Compound & Symmetry & System & Theory & Remark & A_iso(¹¹⁵In) [MHz] & b(¹¹⁵In) (A∥ = a + 2b) [MHz] \\
\hline
InGaZnO₄ & P2/m & W-on-In substitution adjacent to a vacancy on the Ga sublattice, Ga and Zn ordered in rows, charge +2, spin 1, on the In site with 6 O at a mean 2.19 Å, about C1 symmetry, nucleus: In with 6 O at 2.11 to 2.29 Å, 4.99 Å from the atom with the most spin & DD-PBE0 on HSE06 geometries & the isotropic part lacks core polarization & -5.16 & 0.11 \\
c-In₂O₃ & - & S-on-O substitution, charge +1, spin 1/2, about C1 symmetry, nucleus: In with 6 O at 2.16 to 2.23 Å, 3.5 Å from the atom with the most spin & DD-PBE0 on HSE06 geometries & this charge is never the stable one; the isotropic part lacks core polarization & -52.5 & -1.32 \\